{"formula": "bare β-Si3N4(0001)", "case": "etch step *Si + *NH2 + HBr(g) → *Si-Br + NH3(g) (HBr turning NH2 into NH3; once the site has reacted with 2 HBr), 1.50 nm² cell", "xc": "HSE06-D3(BJ)//r2SCAN+rVV10", "remark": "not checked against measurements; a ligand bridges two atoms, which the equation doesn't show; the surface is metastable, as it has a lower form", "reaction energy ΔE_r (free reactants → free products) [eV]": -0.26}
{"formula": "Si-rich a-SiN:H with 13 at.% H (Si52N56H16 model)", "case": "reaction Si-Si + HCl → Si-Cl + H-Si of one molecule with one Si-Si bond, one 2.6 Å Si–Si bond chosen for a low-energy product, attacked Si bonded to 2 N and 2 Si, leaving Si bonded to 1 N and 3 Si at 109°, 112° and 126° to the bond", "xc": "r2SCAN on r2SCAN+rVV10 geometries", "remark": "the same calculation in r2SCAN+rVV10 missed its lab check on reaction energies; the glass is a bond-switching model; the molecule splits at another bond first", "reaction energy ΔE referenced to the isolated molecule and the bare glass, negative if favorable [eV]": -0.72}
{"formula": "the reaction HCOOH* → COOH* + H* on Mo(321) precovered with 7.2 Cl per nm²", "case": "1.11 nm² cell", "xc": "r2SCAN+rVV10//rev-vdW-DF2", "remark": "not checked against measurements; the layer rearranges into a higher form than its reference, and a lower one may exist", "reaction energy relative to isolated adsorbed species, without coadsorbate interactions [eV]": -0.56}
{"formula": "the reaction CH2OH* → CH2* + OH* on Al-terminated NiAl(100)", "xc": "rev-vdW-DF2", "remark": "not checked against measurements", "reaction energy relative to isolated adsorbed species, without coadsorbate interactions [eV]": -1.85}
{"formula": "Ta(NH2)I3* → Ta(NH)I3* + H* on the N-terminated ε-TaN(10-11) surface", "xc": "optB88-vdW//rev-vdW-DF2", "remark": "this method puts whole depositions too far uphill; a pose with a barely broken bond is lower", "reaction energy relative to isolated adsorbed species, without coadsorbate interactions [eV]": -0.10}
{"formula": "reaction Ru(Me-amd)2(CO)2* → Ru(Me-amd)(CO)2* + Me-amd* on Ru(0001)", "case": "Me-amd: N,N'-dimethylacetamidinate", "xc": "rev-vdW-DF2", "remark": "this method puts whole depositions too far uphill; a ligand is bound by another atom than usual", "reaction energy relative to isolated adsorbed species, without coadsorbate interactions [eV]": -0.67}
{"formula": "bare AlN(10-10)", "case": "etch step *AlCl + Cl2(g) → *AlCl-Cl + Cl (on 1 Al), where Cl is shared with Al (Cl2 splitting its Cl-Cl bond; once the site has reacted with 1 Cl2), 0.93 nm² cell", "xc": "rev-vdW-DF2//r2SCAN+rVV10", "remark": "not checked against measurements; the product is barely a minimum", "E(product) − E(separated reactants) [eV]": -2.68}
{"formula": "H-covered 3C-SiC(001)-2×1", "case": "reaction H(g) + H* → H2(g) (abstraction by a radical) at a surface Si atom, 1.52 nm² cell", "xc": "RPBE//r2SCAN+rVV10", "remark": "not checked against measurements", "net reaction energy including product desorption, from separated reactants to separated products [eV]": -1.04, "reaction energy from separated reactants to adsorbed products, before desorption [eV]": -1.04, "product desorption energy [eV]": 0.00}
{"formula": "the reaction NH3* → NH2* + H* on Rh(111) precovered with 11.9 O per nm²", "case": "1.01 nm² cell", "xc": "rev-vdW-DF2", "remark": "not checked against measurements", "reaction energy relative to isolated adsorbed species, without coadsorbate interactions [eV]": 1.49}
{"formula": "the reaction CO* → C* + O* on Si-terminated tetragonal WSi2(112) precovered with 14.5 Si per nm²", "case": "1.24 nm² cell", "xc": "RPBE//rev-vdW-DF2", "remark": "not checked against measurements; the surface itself rearranges; the layer rearranges into a lower form than its reference; an adsorbed state may be short-lived; the search may have missed a lower arrangement of the layer", "reaction energy relative to isolated adsorbed species, without coadsorbate interactions [eV]": -2.07}
{"formula": "hydrogenated amorphous silicon carbonitride (SiCN:H) with 21% H (modelled as Si46N32C26H28)", "case": "reaction Si-C + H2 → Si-H + H-C of one molecule with one Si-C bond, at one 1.9 Å bond picked as typical, with the attacked Si bonded to 3 N and 1 C, and the leaving C to 1 H and 3 Si at angles of 87°, 123° and 136° to the bond", "xc": "rev-vdW-DF2 on r2SCAN+rVV10 geometries", "remark": "the same calculation in r2SCAN+rVV10 missed its lab check on reaction energies; the glass is a bond-switching model; this glass's gap and easiest reactions may be those of defects", "reaction energy ΔE referenced to the isolated molecule and the bare glass, negative if favorable [eV]": 2.03}
{"formula": "the reaction Pt(CH2CHCH2)* → Pt* + CH2CHCH2* on Pt(111)", "xc": "r2SCAN+rVV10//rev-vdW-DF2", "remark": "this method puts whole depositions too far uphill", "reaction energy relative to isolated adsorbed species, without coadsorbate interactions [eV]": 0.28}
{"formula": "elementary step CH2C(C)CH* → CH2CC* + CH* over Al/Cu-terminated CuAl2(101) (θ phase)", "xc": "r2SCAN+rVV10//rev-vdW-DF2", "remark": "not checked against measurements", "reaction energy relative to isolated adsorbed species, without coadsorbate interactions [eV]": 0.73}
{"formula": "non-crystalline Ta2O5 with 4.7 surface OH per nm²", "case": "reaction O-Zr(NEtMe)3* + H2O → O-Zr(NEtMe)2(OH)* + HNEtMe (co-reactant's ligand exchange; following O-H* + Zr(NEtMe)4 → O-Zr(NEtMe)3* + HNEtMe; the grafted Zr is bonded to one O and one OH of the surface), surface cell area 1.27 nm²", "xc": "RPBE//r2SCAN+rVV10", "remark": "not checked against measurements; one patch of a glass that a learned potential made; other bonds change too", "net reaction energy including product desorption, from separated reactants to separated products [eV]": -1.02, "reaction energy from separated reactants to adsorbed products, before desorption [eV]": -0.80, "product desorption energy [eV]": -0.22}
{"formula": "amorphous La2Hf2O7 network", "case": "reaction La-O + HF → La-F + H-O of one molecule with one La-O bond, attack at La 7-fold coordinated by O, leaving O 3-fold coordinated by La at 91° and 147° to the reacting bond, one 2.28 Å bond chosen for low product energy", "xc": "PBE0-D3(BJ) on r2SCAN+rVV10 geometries", "remark": "the same calculation in r2SCAN+rVV10 missed its lab check on reaction energies; a learned potential made the glass; other bonds change too; the search is unsure in glasses with a metal; the molecule falls apart with no barrier", "reaction energy ΔE referenced to the isolated molecule and the bare glass, negative if favorable [eV]": -2.07}
{"formula": "reaction Si2Cl6* → 2 SiCl3* on Si/Ti-terminated C54-TiSi2(131) (axes a < b < c)", "xc": "optB88-vdW//rev-vdW-DF2", "remark": "not checked against measurements", "reaction energy relative to isolated adsorbed species, without coadsorbate interactions [eV]": -2.87}
{"formula": "dissociation step O2(a) → 2 O(a) over Ir(111) with a Cp ligand density of 1.9 nm⁻²", "case": "1.61 nm² surface supercell", "xc": "rev-vdW-DF2", "remark": "not checked against measurements; an adsorbed state may be short-lived; the layer has a lower arrangement that the search missed", "reaction energy relative to isolated adsorbed species, without coadsorbate interactions [eV]": -2.28}
{"formula": "non-crystalline Al2O3 with 7.2 surface OH per nm²", "case": "reaction O-H* + WF6 → O-WF5* + HF (first ligand exchange), surface cell area 1.11 nm²", "xc": "rev-vdW-DF2//r2SCAN+rVV10", "remark": "not checked against measurements; one patch of a glass that a learned potential made", "reaction energy ΔE, separated reactants → separated products, at the most favorable site found [eV]": -0.92}
{"formula": "(110) surface of RuAl with 4.0 terrace F per nm²", "case": "etch step *RuF2 + *F → RuF3(g) (the Ru is an adatom, and takes F from the terrace), surface unit cell of 1.00 nm²", "xc": "rev-vdW-DF2//r2SCAN+rVV10", "remark": "not checked against measurements; a structure isn't fully relaxed; its electronic state is in doubt; r2SCAN+rVV10's magnetism here may be an artefact; the open-shell product is less sure", "net reaction energy after product desorption [eV]": 5.34, "E_des of the gaseous product [eV]": 4.47, "energy cost of releasing the gaseous product from its lowest adsorbed form found [eV]": 5.26}
{"formula": "reaction cyclo[CH(SiI3)CHCHCHCH]* → cyclo[CH(SiI2)CHCHCHCH]* + I* on Mo/Si-terminated tetragonal MoSi2(110)", "xc": "optB88-vdW//rev-vdW-DF2", "remark": "not checked against measurements", "reaction energy relative to isolated adsorbed species, without coadsorbate interactions [eV]": -1.34}
{"formula": "reaction Al(dmap)I2* → AlI2* + dmap* on Al/Cu-terminated η2-CuAl(001) (axes b < c < a)", "case": "dmap: 1-dimethylamino-2-propoxide", "xc": "rev-vdW-DF2", "remark": "this method puts whole depositions too far uphill", "reaction energy relative to isolated adsorbed species, without coadsorbate interactions [eV]": 0.37}
{"formula": "Si0.5Ge0.5(100)-(2×1), with one F on each dimer atom", "case": "etch step (*Si)GeF3 + F(g) → *Si• + GeF4(g) (F• breaking the last Ge-Si back bond, from the Ge side; once the site has reacted with 2 F2), at a site where one Ge atom starts bonded to F at 1.70, F at 1.75, F at 1.75, F at 2.28, Si at 2.37 Å, 1.22 nm² cell", "xc": "r2SCAN+rVV10", "remark": "not checked against measurements; one random arrangement of the alloy", "reaction energy ΔE = E(separated products) − E(separated reactants) [eV]": -2.61}
{"formula": "C2H5(ads) → CH3CH(ads) + H(ads) on Al-terminated D023-ZrAl3(110)", "xc": "optB88-vdW//rev-vdW-DF2", "remark": "not checked against measurements", "reaction energy relative to isolated adsorbed species, without coadsorbate interactions [eV]": -0.12}
{"formula": "α-cristobalite SiO2(101) at a single-silanol coverage of 4.9 groups/nm²", "case": "etch step (*O)2GeF2 + HF(g) + H2O(g) → (*O)GeF3 + *OH + H2O(g) (HF breaking the Ge-O back bond, with H2O as the proton's relay; once the site has reacted with 1 HF; Ge in place of the reacting Si atom), 1.63 nm² supercell", "xc": "HSE06-D3(BJ)//r2SCAN+rVV10", "remark": "not checked against measurements; other bonds change too", "reaction energy ΔE at the most favourable site found (isolated reactants to isolated products) [eV]": -0.21}
{"formula": "unpassivated MgO(100) surface", "case": "etch step SF4(g) → F (on 1 Mg) + SF3 (on 2 Mg and 1 O), with the surface's Mg-O parted (SF4 breaking its S-F bond), 1.41 nm² supercell", "xc": "RPBE//r2SCAN+rVV10", "remark": "not checked against measurements", "E(product) − E(separated reactants) [eV]": -0.07}
{"formula": "reaction Al(CH3)3* → Al(CH3)2* + CH3* on Al/Sc-terminated Al3Sc(111) precovered with 2.5 (MeCp) per nm²", "case": "2.03 nm² surface supercell", "xc": "r2SCAN+rVV10//rev-vdW-DF2", "remark": "this method puts whole depositions too far uphill; the surface itself rearranges; may include a further rebuilding of the surface", "reaction energy relative to isolated adsorbed species, without coadsorbate interactions [eV]": -0.17}
{"formula": "reaction H2O* + O* → 2 OH* on Ru/Si-terminated CsCl-type RuSi(110) precovered with 14.4 Si per nm²", "case": "0.97 nm² surface supercell", "xc": "RPBE//rev-vdW-DF2", "remark": "not checked against measurements; the surface itself rearranges; an adsorbed state may be short-lived", "reaction energy relative to isolated adsorbed species, without coadsorbate interactions [eV]": -0.56}
{"formula": "reaction Ni(cyclo[C(CHCH3)CHCHCHCH])(EtCp)* → Ni(EtCp)* + cyclo[C(CHCH3)CHCHCHCH]* on Al-terminated Ni2Al3(10-11)", "xc": "RPBE//rev-vdW-DF2", "remark": "this method puts whole depositions too far uphill", "reaction energy relative to isolated adsorbed species, without coadsorbate interactions [eV]": -1.16}
{"formula": "dissociation of adsorbed Si2H6 into adsorbed SiH3SiH2 and adsorbed H on Ni-terminated δ-Ni2Si(100), axes ordered b < a < c, at a CH2CHCH2 precoverage of 2.9 nm⁻²", "case": "1.05 nm² surface supercell", "xc": "r2SCAN+rVV10//rev-vdW-DF2", "remark": "not checked against measurements; the layer rearranges into a higher form than its reference, and a lower one may exist; it may split as it lands; an adsorbate has partly split", "reaction energy relative to isolated adsorbed species, without coadsorbate interactions [eV]": -0.23}
{"formula": "Ta(110) with 0.8 Br/nm² on the terrace", "case": "etch step *TaBr4 + *Br → TaBr5(g) (the Ta is an adatom, and takes Br from the terrace), surface unit cell of 1.23 nm²", "xc": "RPBE//r2SCAN+rVV10", "remark": "not checked against measurements; its electronic state is in doubt", "energy of reaction forming the adsorbed product, lowest-energy structure found [eV]": 0.50, "energy cost of releasing the gaseous product from its lowest adsorbed form found [eV]": 3.46}
{"formula": "low-k organosilicate glass (SiCOH) with a 1:1 CH3:Si ratio (Si22C22O33H66 supercell)", "case": "reaction Si-CH3 + HBr → Si-Br + CH4 of one molecule with one Si-CH3 bond, one site picked for a low-lying TS, d(Si–C) = 1.85 Å, attacked Si bound to 2 O + 2 C, leaving C to 3 H + 1 Si, ∠Si–C–X = 111°, 111°, 113°", "xc": "PBE0-D3(BJ) on r2SCAN+rVV10 geometries", "remark": "the same calculation in r2SCAN+rVV10 missed its lab check on reaction energies; the glass is a bond-switching model", "net reaction energy (zero at infinitely separated molecule and glass, byproduct evolved as free gas, exothermic negative) [eV]": -1.12}
{"formula": "the reaction Ti(CH3)Cp2* → Ti(CH3)(Cp)* + (Cp)* on Si/Ti-terminated Ti5Si3(0001)", "xc": "r2SCAN+rVV10//rev-vdW-DF2", "remark": "this method puts whole depositions too far uphill; run without spin, with rev-vdW-DF2's change with spin added; the program warned about an electronic state; an adsorbate's ring lies on the surface, and has nearly left its metal", "reaction energy relative to isolated adsorbed species, without coadsorbate interactions [eV]": -0.26}